Simulation summary

With LDA, we obtain for Sn2Ge2SeS2Te (space group Pm) (remark: doubtful: it includes the strain energy of another functional's geometry) an enthalpy of mixing ΔH_mix from the Pm end members Sn2Ge2Se3Te and Sn2Ge2S3Te of 9.818 meV per atom.
With rev-vdW-DF2, we obtain for ordered Sn0.5Ge0.5Se0.5S0.25Te0.25 (space group Pm) an enthalpy of mixing ΔH_mix from the Pm end members Sn2Ge2Se3Te and Sn2Ge2S3Te of -2.667 meV per atom and a directionally averaged hole effective mass (harmonic mean) of 0.284 m0.